## C10H14CoN4O8 in #2
r2SCAN+rVV10 results
formation energy: -0.6 eV/atom

## Ti2Ni2IrCuAl2 in #115
r²SCAN results
formation energy: -0.7 eV/atom

## W2P3 in C2/m
r²SCAN results
formation energy: -0.4 eV/atom

## CsRbK2Sb2O5 in #8
r²SCAN results
formation energy: -1.6 eV/atom

## KLiPbSe2 in C2/m
r2SCAN+rVV10 results
formation energy: -1.1 eV/atom

## C25H28N2O12S2 in #1
r2SCAN+rVV10 results
formation energy: -0.4 eV/atom

## CoPt2Zn in #65
r²SCAN results
formation energy: -0.4 eV/atom

## Ti3Co2Ir in P-3m1
r²SCAN results
formation energy: -0.6 eV/atom

## BaCa(SO4)2 in P-3m1
r²SCAN results
formation energy: -2.4 eV/atom

## CaFeRuSi2 in #119
r²SCAN results
formation energy: -0.6 eV/atom

## Cd3V2O8 in #64
r²SCAN results
formation energy: -2.0 eV/atom

## Ba2Ir2In in #15
r²SCAN results
formation energy: -0.4 eV/atom

## Rb2GaAs2 in #14
r2SCAN+rVV10 results
formation energy: -0.6 eV/atom

## Sc4Pd3Al in P4/mmm
r²SCAN results
formation energy: -0.8 eV/atom

## Ca3YPt4 in I4/mmm
r²SCAN results
formation energy: -1.0 eV/atom

## CoVBr6 in #12
r2SCAN+U+rVV10 results
formation energy: -0.7 eV/atom

## TlMnCrI6 in #149
r2SCAN+U+rVV10 results
formation energy: -0.6 eV/atom

## InHS in C2/m
r2SCAN+rVV10 results
formation energy: -0.4 eV/atom

## C10H7F2N3O in #2
r2SCAN+rVV10 results
formation energy: -0.2 eV/atom

## ScSi in #63
r²SCAN results
formation energy: -0.8 eV/atom

## CsTiSe2S in #2
r2SCAN+rVV10 results
formation energy: -1.4 eV/atom

## WMn3Pd12 in #123
r²SCAN results
formation energy: -0.3 eV/atom

## VW5Cr4 in #123
r²SCAN results
formation energy: 0.1 eV/atom

## LiTi(CO3)(PO4) in #4
r²SCAN results
formation energy: -2.4 eV/atom